With DFT-r2SCAN, we obtain for ordered Hf<sub>1.5</sub>Ti<sub>0.5</sub>Ni (Fd-3m) a formation energy of -0.3 eV per atom.
With DFT-r2SCAN, we obtain for W<sub>3</sub>O<sub>7</sub>N (Amm2) a volume of 13 Å³ per atom.
With DFT-r2SCAN, we obtain for half-Heusler PtScSb a formation energy of -1.3 eV per atom.
With DFT-PBEsol, we obtain for the (210) surface of Mg2RhAg (Fm-3m) a work function of 3.9 eV.
Calculations on WHg<sub>3</sub>O<sub>4</sub> (C2/c) (temperature: 600, bands: hse06, carriers: holes, doping: 19) with AMSET without the carriers' screening of phonons (r2SCAN's bands fitted to HSE06's, with spin-orbit coupling) yield a mobility of holes at 600 K by AMSET of 9 cm²/(V s), a mobility of holes at 600 K by AMSET along the second-best axis of 8 cm²/(V s), a share of polar phonons in the pure crystal's scattering of holes at 600 K of 96 %, a rate at which polar phonons scatter holes in the pure crystal at 600 K of 322.7 per ps, a mobility with 10¹⁹ holes per cm³ at 600 K by AMSET of 8 cm²/(V s) and a conductivity with 10¹⁹ holes per cm³ at 600 K by AMSET of 13 S/cm.
With DFT-r2SCAN, we obtain for the NiCoSi<sub>4</sub> (102) surface (I4<sub>1</sub>/amd) (ISPIN = 1) a work function of 5.0 eV.
Calculations on Zr<sub>2</sub>MgB<sub>4</sub>C (R-3m) with DFT-r2SCAN yield a magnetic moment of 0.0 μB per atom.
Calculations on IrRhB<sub>2</sub> (P-6m2) with r2SCAN, quasi-harmonic to first order yield a mean linear thermal expansion at 300 K by r2SCAN of 7.8 10⁻⁶/K, a mean linear thermal expansion from 300 to 1000 K by r2SCAN of 9.0 10⁻⁶/K, a mean Grüneisen parameter at 300 K by r2SCAN of 2.14 and a thermal pressure coefficient at 300 K by r2SCAN of 6.92 MPa/K.
Calculations on Pt<sub>3</sub>CuO<sub>4</sub> (Pmna) with r2SCAN+rVV10 yield a largest atomic moment of 0.57 μB, a magnetisation of 0.00 T and a lead of parallel spins over the best other order of -22 meV per magnetic atom.
With DFT-r2SCAN, we obtain for π-ErBO<sub>3</sub> a formation energy of -3.4 eV per atom.
With r2SCAN+rVV10, we obtain for BeOsSi (I4mm) a density of 11.20 g/cm³, an energy above competing phases of 6 meV/atom and a cohesive energy of 6.27 eV/atom.
With DFT-HSE06, we obtain for TaAl<sub>2</sub>CsO<sub>6</sub> (I4<sub>1</sub>/a) (remark: without LO-TO splitting) a highest zone-center phonon of 1018 cm⁻¹.